trigonal Mg4Sc2N in P-3m1, no. 164, spin-orbit: if heavy
functional: phonons alone in r2SCAN, at 300 K
resistivity due to phonon scattering at 300 K, calculated with the r2SCAN functional and any correction for spin-orbit interaction: 14.82 micro-ohm cm
electronic mean free path ℓ at T = 300 K from r²SCAN, with any spin–orbit coupling correction included: 11.4 nm

cubic Zn12BeK in Fm-3c, no. 226, spin-orbit: if heavy
functional: phonons alone in r2SCAN, at 300 K
resistivity due to phonon scattering at 300 K, calculated with the r2SCAN functional and any correction for spin-orbit interaction: 14.67 micro-ohm cm
electronic mean free path ℓ at T = 300 K from r²SCAN, with any spin–orbit coupling correction included: 21.8 nm

Nb4C3 in R-3m, spin-orbit: if heavy
functional: phonons alone in r2SCAN, at 300 K
resistivity due to phonon scattering at 300 K, calculated with the r2SCAN functional and any correction for spin-orbit interaction: 30.30 micro-ohm cm
electronic mean free path ℓ at T = 300 K from r²SCAN, with any spin–orbit coupling correction included: 7.1 nm

rhombohedral Ca2N in R-3m, no. 166, spin-orbit: if heavy
functional: phonons alone in r2SCAN, at 300 K
resistivity due to phonon scattering at 300 K, calculated with the r2SCAN functional and any correction for spin-orbit interaction: 9.75 micro-ohm cm
electronic mean free path ℓ at T = 300 K from r²SCAN, with any spin–orbit coupling correction included: 34.4 nm

trigonal Hf2ScN3 in P-3m1, no. 164, spin-orbit: if heavy
functional: the Boltzmann equation for a metal (on r2SCAN's electron-phonon coupling, with PBEsol's spin-orbit correction)
resistivity due to phonon scattering at 300 K, calculated with the r2SCAN functional and any correction for spin-orbit interaction: 15.09 micro-ohm cm
phonon-limited resistivity at 300 K along the most conductive direction (r2SCAN, with any spin-orbit correction): 14.48 micro-ohm cm
resistivity along the most resistive direction divided by that along the least resistive (r²SCAN, any spin-orbit correction included): 1.14
electronic mean free path ℓ at T = 300 K from r²SCAN, with any spin–orbit coupling correction included: 6.7 nm
Drude relaxation time at 300 K (r2SCAN, with any spin-orbit correction): 6.5 fs
300 K resistivity of 8-nm-wide square nanowires from r2SCAN, corrected for spin-orbit interaction where applicable: 24.9 micro-ohm cm

tetragonal CoSrSiH in P4/nmm, no. 129, spin-orbit: if heavy
functional: phonons alone in r2SCAN, at 300 K
resistivity due to phonon scattering at 300 K, calculated with the r2SCAN functional and any correction for spin-orbit interaction: 28.76 micro-ohm cm
electronic mean free path ℓ at T = 300 K from r²SCAN, with any spin–orbit coupling correction included: 11.6 nm

hexagonal Pd2Ru9Li in P-6m2, no. 187, spin-orbit: if heavy
functional: phonons alone in r2SCAN, at 300 K
resistivity due to phonon scattering at 300 K, calculated with the r2SCAN functional and any correction for spin-orbit interaction: 13.23 micro-ohm cm
electronic mean free path ℓ at T = 300 K from r²SCAN, with any spin–orbit coupling correction included: 6.3 nm

ScMoC2 in P63/mmc, spin-orbit: if heavy
functional: phonons alone in r2SCAN, at 300 K
resistivity due to phonon scattering at 300 K, calculated with the r2SCAN functional and any correction for spin-orbit interaction: 114.12 micro-ohm cm
electronic mean free path ℓ at T = 300 K from r²SCAN, with any spin–orbit coupling correction included: 1.2 nm